Computed values

With HSE06, we obtain for an O vacancy with added F near the interface of amorphous SiO2 on amorphous InGaZnO4 (0.3 Å into the amorphous SiO2 from interface 1) (remark: one site in one model; a nearby site is lower; a lower state of another sort isn't counted; not checked against measurements) an Eb(F) referenced to F interstitial 3.8 Å inside a-SiO2, bound > 0, EF = midgap of a-InGaZnO4 of 3.34 eV and an Eb(F) referenced to F interstitial 3.8 Å inside a-SiO2, bound > 0, EF = EC of a-InGaZnO4 of 3.34 eV.